## low-density non-crystalline InGaZnO$_{4}$ (mass density 4.75 g/cm³), O atom (neighbours Ga at 1.86 Å (which has 4 O), Ga at 1.88 Å (4 O), In at 2.16 Å (5 O)), non-defective cell, melt-quench realization 2, spectrum broadened by 1 eV, photon energies calibrated using the experimental ZnO peak
r²SCAN with half a core hole results
remark: such values missed their lab check; a learned potential made the glass
onset of the O K-edge absorption (where the cross-section reaches 0.25 Mb): 532.71 eV
centroid of the O K-edge absorption (over 528 to 548 eV): 538.83 eV
peak energy of the O K-edge absorption (1st of 2 peaks): 536.2 eV
peak energy of the O K-edge absorption (2nd of 2 peaks): 538.8 eV